Calculated properties

* TaMo in Cmmm: EAM (force field) volume 16.6 Å³/atom
* Pb3Si2C in I-4m2: r2SCAN+rVV10 calculated band gap 0.00 eV
* Fe3CoPdNi in Cm: PET-OMat-S (machine-learned potential) volume 12.2 Å³/atom
* TiNiSi in P4/nmm: LDA density of states within about 0.2 eV of the Fermi level 0.545 states/eV per atom
* SnGe (0001) surface in R3̄m, H-terminated 21.5 Å slab: r²SCAN density of states within about 0.2 eV of the Fermi level 0.021 states/eV per atom
* MnAu₄ (110) surface in I4/m, 13.7 Å thick: LDA density of states within about 0.2 eV of the Fermi level 0.382 states/eV per atom, spin polarisation near the Fermi level -26.82 %, largest spin moment on one atom 3.839 μB
* Fe5ZnO8 in F-43m, neutral Zn-on-Fe antisite (4-fold site), 28-atom cell, from the pure elements: GGA-PBEsol (remark: doubtful) formation energy 0.82 eV
* Ni₂GeSi (001) surface in P2₁/m, 5.7 Å thick: GGA-PBEsol surface energy 1.61 J/m2